Calculated properties

At the r2SCAN with semicore states level, an O atom (bonded to 4 In at 2.08 to 2.34 Å) in low-density amorphous structure of InGaZnO₄ at 5.53 grams per cubic centimetre (defect-free, quenched sample 1) (remark: such values missed their lab check; a learned potential made the glass) shows a quadrupole coupling C_Q of ¹⁷O of 2.39 MHz.